DFT results

Within r2SCAN+rVV10, a surface Mo atom (bonded to H and 10 Mo; level with the adsorbate-free surface's top heavy atom; one of 3 alike) beside the adsorbed product of the step OMe* → H2C=O* + H* (earlier: OMe is adsorbed alone) on pristine molybdenum (110) substrate (at a coverage of 0.89/nm²) (remark: the product may have lower forms) is found to have a bonded Mo–H distance of 2.03 Å, a d_min(Mo–Mo) of 2.66 Å and a maximum Mo–Mo bond length of 3.14 Å.